Computed values

freestanding HfO2 membrane with (001) faces and 6 cation layers, derived from the monoclinic P21/c polymorph, NH3 coverage of 2 per 26 Å² on each side / r²SCAN on r²SCAN+rVV10 geometries (remark: not checked against measurements) / surface energy (mean of both faces, relative to the crystal and free NH3 at 0 K) 0.4 J/m2 / energy relative to the bulk monoclinic (P21/c) phase and free NH3 at 0 K 121.1 meV per cation / energy change from the bare film (per NH3 taken up, negative if favorable) -1.091 eV
freestanding Hf0.5Zr0.5O2 membrane with (111) faces and 6 cation layers, derived from the monoclinic P21/c polymorph, alternating Hf and Zr planes, bare surfaces / one-shot HSE06 on r²SCAN+rVV10 orbitals and geometries (remark: not checked against measurements) / surface energy (mean of both faces) 1.3 J/m2 / energy relative to the bulk monoclinic (P21/c) phase 330.0 meV per cation
free-standing (100) slab of tetragonal (P42/nmc) ZrO2 with 8 cation layers, Miller indices referred to a 3.6 × 3.6 × 5.2 Å cell, 3 HF adsorbed per 37 Å² surface cell on each side / r²SCAN+rVV10 (remark: not checked against measurements; it may have no barrier to the lower form; only metastable) / surface energy (mean of both faces, relative to the crystal and free HF at 0 K) -0.8 J/m2 / energy relative to the bulk monoclinic (P21/c) phase and free HF at 0 K -161.1 meV per cation / energy above the lowest structure found for this film 12 meV per cation